{"compound": "gas-phase dissociative ionization e⁻ + WCpH → WH⁺ + Cp + 2 e⁻", "method": "PBE0-D3(BJ)//ωB97X-D3(BJ)", "remark": "not checked against measurements", "thermochemical threshold energy at 0 K [eV]": 12.11}
{"compound": "gas-phase dissociative electron attachment e⁻ + EtCHO → CH2CHO⁻ + CH3", "system": "parent molecule: propanal", "method": "PBE0-D3(BJ)//ωB97X-D3(BJ)", "remark": "not checked against measurements", "thermochemical threshold energy at 0 K [eV]": 1.72}
{"compound": "ion-pair production in the gas phase (e + IrOI → IrO⁺ + I⁻ + e)", "method": "PBE0-D3(BJ)//ωB97X-D3(BJ)", "remark": "not checked against measurements; a ground state's spin is unsure", "thermochemical threshold energy at 0 K [eV]": 9.12}
{"compound": "dissociation of an isolated SnF3I molecule into SnF2I and F⁻ upon capture of a free electron", "method": "B2GP-PLYP-D3(BJ)//ωB97X-D3(BJ)", "remark": "not checked against measurements", "thermochemical threshold energy at 0 K [eV]": 1.12}